{"compound": "HfRu₂Cu", "space_group": "P4/mmm", "method": "PET-OMAD-S (machine-learned potential)", "ΔEf [eV per atom]": -0.23}
{"compound": "Mg₂Sn₂SbPAs₂", "space_group": "P1", "system": "1/1 superlattice", "method": "HSE06 hybrid DFT", "orientationally averaged effective hole mass (harmonic average) [m₀]": 0.202}